Calculated properties

[r2SCAN] barium zirconium oxide (BaZrO3) (Pm-3m), cubic perovskite, uniaxial tension along [100], lateral stresses relaxed: bond distance r_Zr–O (bond with the largest elongation, ε_tensile = 0%) = 2.103 Å, bond distance r_Zr–O (bond with the largest elongation, ε_tensile = 1%) = 2.124 Å, bond distance r_Zr–O (bond with the largest elongation, ε_tensile = 2.5%) = 2.155 Å